Simulation summary

- CoCl2(10-14) with one added CoCl2 unit, reaction Co(Me2amd)* + Cl* + H(Me2amd)(g) → Co(Me2amd)2* + HCl(g) (Me2amd = N,N'-dimethylacetamidinate) at the added Co atom (originally bonded to 4 Cl), 1.49 nm² cell: RPBE//r2SCAN+rVV10 (remark: not checked against measurements; another spin state is close in energy; its electronic state is in doubt) reaction energy ΔE for taking up the ligand 0.53 eV
- B4 AlN with 4.17% P occupancy of the anion site, Al$_{48}$P$_{2}$N$_{46}$ periodic cell, no epitaxial constraint, relaxed lattice, free of domain walls: r2SCAN+rVV10 (remark: not checked against measurements) stiffness coefficient C11 387 GPa, stiffness coefficient C12 137 GPa, stiffness coefficient C13 102 GPa, stiffness coefficient C33 372 GPa, stiffness coefficient C44 115 GPa
- aqueous cleavage of the Si-N bond of Si(NH2)3-NHSiH3 (a cluster model of silicon nitride) by HO2⁻ (keeping its O-O bond), with 3 extra explicit water molecules and 1 M etchant, via an associative route: LC-ωPBE-D3(BJ)/SMD//B3LYP-D4 (remark: this method missed its lab check) G(reactant complex) − G(separated reactants) at 25 °C 10.7 kJ mol⁻¹, Gibbs energy of activation Δ‡G for TS1 measured from the isolated reactants (formation of the Si-O bond, 25 °C) 43.6 kJ mol⁻¹, Gibbs free energy of the first intermediate (adduct) relative to the separated reactants at 25 °C 28.7 kJ mol⁻¹, ΔG‡(TS2, H transfer) measured from the separated reactants at 25 °C 60.4 kJ mol⁻¹, G(INT2, adduct) − G(separated reactants) at 25 °C 60.6 kJ mol⁻¹, ΔG of the product complex vs. separated reactants (25 °C) 0.4 kJ mol⁻¹
- bare Ru(0001) surface, ordered monolayer of the phosphonic acid C10H6F17O3P (R-PO(OH)2 → RPO3* + H2, R = 1H,1H,2H,2H-perfluorodecyl): BEEF-vdW on rev-vdW-DF2 geometries (remark: this kind of calculation missed its lab check) SAM packing density with the lowest energy per adsorbate (2.27 vs 2.65 vs 3.17) 3.17 molecules/nm²
- SiBr4 adsorbed on hydroxylated anatase TiO2(001), with 4.7 terminal OH per nm², coverage 0.78 per nm², intact: RPBE-D3//r2SCAN+rVV10 (remark: not checked against measurements; the real surface's reconstruction is left out) adsorption energy, negative when adsorption is favourable -0.20 eV
- TaRuP [Pnma], r2SCAN structure, axes b < a < c: r2SCAN + SOC + Boltzmann transport with a constant mean free path (remark: the same calculation in r2SCAN missed its lab check; a component's sign depends on the scattering that is assumed; so anisotropic that a polycrystal's value can lie far from the mean) low-field ordinary Hall constant at 295 K for a field applied along the a direction (positive if hole-like) 12.8 ×10⁻¹⁰ m³/C, 295 K ordinary Hall coeff. (low field, B along b, − for electrons, + for holes) -1.22 ×10⁻¹⁰ m³/C, low-field ordinary Hall coefficient R$_{H}$ at 295 K for B ∥ c -11.4 ×10⁻¹⁰ m³/C, ordinary ⟨R$_{H}$⟩ (295 K, B → 0, orientation average) 0.057 ×10⁻¹⁰ m³/C
- amorphous InGaZnO_x (In/Ga/Zn molar ratio 1/3/6), O atom (bonded to 2 In and 2 Zn; 3.77 Å from the defect) at an O vacancy holding one H (charge -1; as H on metal; the missing O was bonded to 2 Ga and 2 Zn; nearest metals Ga at 1.3 Å, Zn at 1.8 Å, Zn at 2.0 Å, Zn at 3.1 Å and Ga at 3.6 Å): LAK on r2SCAN geometries (remark: such values missed their lab check; a learned potential made the glass; metals trap two of the electrons, and in HSE06 such forms are almost never as stable as charge +1; includes a lasting rearrangement of the glass) nuclear quadrupole coupling constant C_Q of ¹⁷O 2.97 MHz
- wurtzite aluminium nitride [P6$_{3}$mc], point defect Si$_\text{N}$, lowest-energy configuration for each charge state: r²SCAN (remark: not checked against measurements) algebraically smallest eigenvalue of P$_{ij}$, the elastic dipole tensor, in the +1 charge state with E$_{F}$ at the valence-band edge (positive if the crystal expands) 17.0 eV, intermediate principal value of the elastic dipole tensor (positive = expansive) for charge state +1, Fermi level at the VBM 22.6 eV, largest principal value of the elastic dipole tensor in charge state +1 with the Fermi level at the VBM (positive for lattice expansion) 25.7 eV